First-principles data

Within DFT-PBEsol, a neutral germanium-on-tungsten antisite defect in WGeSi (I4mm) (27 atoms per supercell, pure elements as reference) is found to have a formation energy of 3.97 eV.

Within DFT-r2SCAN, a neutral copper-on-indium antisite defect in AgCuIn4 (I422) (24 atoms per supercell, pure elements as reference) is found to have a formation energy of 0.69 eV.

Within PET-OMat-S (machine-learned potential), a neutral interstitial boron atom in HfTi2N3 (P-3m1) (24 atoms per supercell, pure elements as reference) is found to have a formation energy of 4.74 eV.

Within DFT-PBE, a neutral F interstitial in Si3CGe2 (P3m1) (24-atom cell, from the pure elements) (remark: doubtful: it includes the strain energy of another functional's geometry) is found to have a formation energy of -2.40 eV.

A neutral aluminum-on-platinum antisite defect in Pt2Al3 (P-3m1) (30-atom cell, Al-rich growth conditions) was studied in DFT-r2SCAN (remark: doubtful: it includes the strain energy of another functional's geometry), where its formation energy equals 0.29 eV.

A neutral gallium vacancy defect (site 2 of 5) in Ga5AlN4P2 (P3m1) (36 atoms per supercell, pure elements as reference) was studied in PET-OMAD-S (machine-learned potential), where its formation energy equals 4.68 eV.

Within SCAN, a neutral Al-on-Mo antisite in MoAl5 (P6322) (48-atom cell, Mo-rich) (remark: doubtful: it includes the strain energy of another functional's geometry) is found to have a formation energy of 2.97 eV.

Within DFT-PBE, a neutral interstitial hydrogen atom in Si3As4 (P-43m) (28-atom cell, Si-rich growth conditions) (remark: doubtful: it includes the strain energy of another functional's geometry) is found to have a formation energy of 1.46 eV.